{"formula": "monoclinic HfO2(001) between Ti3AlC(001) electrodes", "case": "Al atom (bonded to 7 Ti at 2.72 to 2.90 Å, 1 Al at 2.74 Å and 1 Hf at 3.35 Å; bonded to the added Al; in the electrode's outer plane) at Al on Ti's site (in the electrode's outer plane) in a stack", "xc": "LAK ΔSCF on r²SCAN geometries", "remark": "atoms' shifts narrowly missed their lab check; one small model of the interface; the stack's own moments are left out; the frozen core made Al's shifts 12% off in test molecules", "Al 2p XPS peak shift on the binding-energy scale, measured from the mean position inside the defect-free electrode [eV]": -0.36}